Computed values

The recoil ejection of SiF from the surface of H-terminated Si(110) (initially one H per surface Si) with 9.6 H atoms per nm² replaced by F (SiF with 3 Si-Si bonds to the surface given 8.71 eV of translational energy straight out along the normal, its Si starting 1.34 Å under the highest atom, single run in a 1.25 nm² cell at 0 K) was studied in r²SCAN molecular dynamics, where its kinetic energy of the SiF along the normal (at 109.71 fs) equals 0.62 eV and its kinetic energy of the SiF along the normal (at 142.41 fs) equals 0.51 eV.